DFT results

r2SCAN gives Li$_6$NBr$_2$Cl [I4/m] a formation energy per atom of -1.3 eV atom⁻¹.
r2SCAN predicts that Ra$_3$Co$_2$H$_{12}$ [P$\bar{3}$m1] has a V$_{zz}$(Co) of -0.45 ×10²¹ V/m², an electric field gradient asymmetry η at the cobalt nucleus of 0.00, a magnitude of e²qQ/h at the Co site of 4.56 MHz and a highest-frequency Co NQR line of 0.977 MHz.
r2SCAN+rVV10 predicts that LaBi$_3$S$_6$ [P2$_1$/m] has a formation energy per atom of -1.0 eV atom⁻¹.
r2SCAN+rVV10 predicts that C12H14Cl4N4O2Pt [P-1] has an electron mass 8° off the [01$\bar{1}$] direction of 1.9 m₀, an electron mass 19° off the [011] direction of 9.2 m₀ and a conduction-band effective mass at 6° from the a axis of 18 m₀.